Simulation summary

When LaSnPb2 (P4/mmm) is calculated with GGA-PBE, the bulk elastic modulus is 50 GPa.